transition-state theory on ωB97M-V//r2SCAN+rVV10 run on amorphous SiO2 with 4.1 OH per nm², reaction O-[C3H9Si]* + HfCp2Me2 → O-Hf(C5H5)2Me* + [C3H9Si]Me (HfCp2Me2 = bis(cyclopentadienyl)dimethylhafnium) at a full inhibitor layer of (dimethylamino)trimethylsilane (bound by SiMe3(NMe2) + H* → SiC3H9* + C2H7N; 2.8 per nm²), 1.45 nm² cell, gas at 10 Pa (remark: not checked against measurements; a higher saddle may lie on the way; from a constrained structure, not a true saddle; one patch of a glass that a learned potential made; the slab has a lower form; with estimated vibrations) finished: log10 of net reaction events per site per second at 150 °C, disregarding competing reactions = -29.5, log10 of net reaction events per site per second at 250 °C, disregarding competing reactions = -24.3, log10 of net reaction events per site per second at 350 °C, disregarding competing reactions = -20.6